gaseous ZrCl3(dmae) (dmae: 2-dimethylaminoethoxo) was studied in PBE0-D3(BJ), where its dipole moment equals 6.98 D, its HOMO energy equals -8.40 eV, its calculated HOMO-LUMO gap equals 6.67 eV, its zero-point energy equals 393.5 kJ/mol, its standard entropy at 298 K equals 487 J/(mol K) and its harmonic wavenumber of the strongest infrared band equals 1145 cm-1.